Computed values

At the PBEsol level, tetragonal SbScY in P4/nmm shows a single-crystal elastic constant C33 of 159.2 GPa, a single-crystal elastic constant C44 of 40.49 GPa, a ħω_p (directional average) of 2.796 eV, a ħω_p,ab of 3.288 eV, a ħω_p,c of 1.357 eV and a directionally averaged resistivity–mean free path product of 19.23 10⁻¹⁶ Ω m².